First-principles data

Q: What does r2SCAN+rVV10 give for a 6-atom Ir cluster on TiN(111), with a full layer of O in the places of the next N, and H on one O in three (unreacted with the surface) (remark: this method missed its lab check; a larger cell may hold a lower, longer shape; rests on an intact structure that is metastable against reacting with the surface; an idealized termination; the flat form isn't level)?
A: The energy of the heaped or upright form less the flat-lying form is -2.75 eV.